Computed values

Compound & Space group & Case & Method & Remark & Result \\
\hline
CBrN & Pmmn, No. 59 & P = 6 GPa & HSE06+D3 & - & calculated bandgap energy 5.4 eV \\
ordered SrAuAs$_{0.75}$P$_{0.25}$ & Imm2, No. 44 & -1.5% biaxial strain parallel to (001), zero out-of-plane strain & PBEsol & without LO-TO splitting & highest Γ-point phonon frequency 312 cm⁻¹ \\
InCu$_4$Mn & F$\bar{4}$3m, No. 216 & - & PBEsol & - & E$_f$ 0.1 eV per atom \\
NaNCO & R$\bar{3}$, No. 148 & - & HSE06 & - & calculated bandgap energy 6.4 eV \\
InCd$_3$La$_6$ & Pmm2, No. 25 & - & PET-MAD-S 1.6 (machine-learned potential) & - & E$_f$ -0.3 eV per atom \\
SnZn$_2$Sc$_3$ & P4/mmm, No. 123 & - & PBEsol & - & resistivity ρ at 300 K 35 μΩ·cm \\
Pt2Si & I4/mmm & +1% uniaxial strain along [001] & r2SCAN & without LO-TO splitting & highest Γ-point phonon frequency 330 cm⁻¹ \\
PdGeS$_4$ & P2/m, No. 10 & - & LDA & - & atomic volume 19 Å³/atom \\